- Mn_n cluster (n = 4) on a clean wurtzite ZnO(10-10) slab, lowest-energy geometry found, no chemical reaction with the support: GGA-PBEsol (remark: the same calculation in r2SCAN+rVV10 missed its lab check; rests on an intact structure that is metastable against reacting with the surface) binding energy per atom against free atoms (positive if bound) 2.82 eV, energy to split into adsorbed clusters of 2 and 2 atoms -0.22 eV
- a 5-atom Sb cluster on bare Ge(100), with buckled dimers (p(2×2)), lowest form found, unreacted with the surface: r2SCAN+rVV10 (remark: this method missed its lab check; may include a change of the surface itself) binding energy per atom against free atoms (positive if bound) 3.10 eV, energy to split into adsorbed clusters of 3 and 2 atoms -0.18 eV
- a 5-atom Pd cluster on TiN(111), with a full layer of F in the places of the next N, lowest form found, unreacted with the surface: RPBE (remark: the same calculation in r2SCAN+rVV10 missed its lab check; rests on an intact structure that is metastable against reacting with the surface; an idealized termination) binding energy per atom against free atoms (positive if bound) 1.51 eV, energy to split into adsorbed clusters of 3 and 2 atoms 3.31 eV
- antimony cluster of 4 atoms on Ru(0001) precovered with a complete H layer in fcc threefold hollows, lowest-energy geometry found, no chemical reaction with the support: RPBE (remark: the same calculation in r2SCAN+rVV10 missed its lab check) binding energy per atom against free atoms (positive if bound) 2.46 eV, energy to split into adsorbed clusters of 2 and 2 atoms -0.40 eV
- cluster of 6 Pt atoms on the clean rutile TiO2(110) surface, lowest-energy geometry found, no chemical reaction with the support: GGA-PBEsol (remark: the same calculation in r2SCAN+rVV10 missed its lab check; the program warned about an electronic state; depends on the slab's thickness) binding energy per atom against free atoms (positive if bound) 4.61 eV
- Nb2 cluster adsorbed on clean AlN(10-10), lowest-energy geometry found, no chemical reaction with the support: rev-vdW-DF2 (remark: the same calculation in r2SCAN+rVV10 missed its lab check; the program warned about an electronic state) binding energy per atom against free atoms (positive if bound) 4.87 eV
- Mn_4 on ML 1T-PtSe2, lowest-energy geometry found, no chemical reaction with the support: rev-vdW-DF2 (remark: the same calculation in r2SCAN+rVV10 missed its lab check; rests on an intact structure that is metastable against reacting with the surface; its magnetic state differs between methods) binding energy per atom against free atoms (positive if bound) 2.04 eV
- Pt2 cluster adsorbed on monolayer MoSe2, lowest-energy geometry found, no chemical reaction with the support: rev-vdW-DF2 (remark: the same calculation in r2SCAN+rVV10 missed its lab check; the program warned about an electronic state; the flat form isn't level) binding energy per atom against free atoms (positive if bound) 3.07 eV